Calculated properties

Calculations on the gas-phase reaction HfCp2Cl2 + SiH(OSiH3)3 → HfHCpCl2 + Si(OSiH3)3(cyclo[CHCHCHCHCH]) (second reactant: a molecular model of a hydride; surface modeled: silica) with ωB97M-V//ωB97X-D3(BJ) yield an Eckart transmission coefficient for the highest-energy transition state at 100 °C of 1, an Eckart transmission coefficient for the highest-energy transition state at 200 °C of 1, an Eckart transmission coefficient for the highest-energy transition state at 300 °C of 1 and an Eckart transmission coefficient for the highest-energy transition state at 400 °C of 1.
With ωB97M-V//ωB97X-D3(BJ), we obtain for the gas-phase ligand exchange Cu(dmap)2 + Al(CH3)2Cl → Cu(dmap)Cl + Al(dmap)(CH3)2 (dmap: 1-dimethylamino-2-propoxide) an Eckart transmission coefficient for the highest-energy transition state at 100 °C of 1, an Eckart transmission coefficient for the highest-energy transition state at 200 °C of 1, an Eckart transmission coefficient for the highest-energy transition state at 300 °C of 1 and an Eckart transmission coefficient for the highest-energy transition state at 400 °C of 1.
Calculations on the reaction of GeH4 with CH3SH to form GeH3SCH3 and H2 in the gas phase with ωB97M-V//ωB97X-D3(BJ) yield an Eckart transmission coefficient for the highest-energy transition state at 100 °C of 17, an Eckart transmission coefficient for the highest-energy transition state at 200 °C of 3.9, an Eckart transmission coefficient for the highest-energy transition state at 300 °C of 2.3 and an Eckart transmission coefficient for the highest-energy transition state at 400 °C of 1.8.
With ωB97M-V//ωB97X-D3(BJ), we obtain for the reaction of SiCl4 with (CH3)2NNH2 to form SiCl3NHN(CH3)2 and HCl in the gas phase an Eckart transmission coefficient for the highest-energy transition state at 100 °C of 1, an Eckart transmission coefficient for the highest-energy transition state at 200 °C of 1, an Eckart transmission coefficient for the highest-energy transition state at 300 °C of 1 and an Eckart transmission coefficient for the highest-energy transition state at 400 °C of 1.
With ωB97M-V//ωB97X-D3(BJ), we obtain for the gas-phase ligand exchange Ta(CH3)3Cl2 + Ga(CH3)3 → Ta(CH3)4Cl + Ga(CH3)2Cl an Eckart transmission coefficient for the highest-energy transition state at 100 °C of 1, an Eckart transmission coefficient for the highest-energy transition state at 200 °C of 1, an Eckart transmission coefficient for the highest-energy transition state at 300 °C of 1 and an Eckart transmission coefficient for the highest-energy transition state at 400 °C of 1.
Calculations on the gas-phase protolysis Sc(MeCp)3 + HI → Sc(MeCp)2I + MeCpH (MeCpH: 1-methylcyclopentadiene) with ωB97M-V//ωB97X-D3(BJ) yield an Eckart transmission coefficient for the highest-energy transition state at 100 °C of 1, an Eckart transmission coefficient for the highest-energy transition state at 200 °C of 1, an Eckart transmission coefficient for the highest-energy transition state at 300 °C of 1 and an Eckart transmission coefficient for the highest-energy transition state at 400 °C of 1.
Calculations on the gas-phase protolysis SiF2(CH3)(N(CH3)2) + HF → SiF3N(CH3)2 + CH4 with ωB97M-V//ωB97X-D3(BJ) yield an Eckart transmission coefficient for the highest-energy transition state at 100 °C of 1.8, an Eckart transmission coefficient for the highest-energy transition state at 200 °C of 1.4, an Eckart transmission coefficient for the highest-energy transition state at 300 °C of 1.3 and an Eckart transmission coefficient for the highest-energy transition state at 400 °C of 1.2.